Computed values

Crystal, Case, Method, Remark, E_ads (negative for stable adsorption) [eV]
adsorbed CH₄ on amorphous SiO₂ at an OH coverage of 4.1 groups per nm², "coverage 0.69 × 10¹⁴ cm⁻², molecular state", HSE06-D3//r2SCAN+rVV10, "the same calculation in r2SCAN+rVV10 missed its lab check; one small patch, and a learned potential made the glass; the surface is metastable, as it has a lower form", -0.24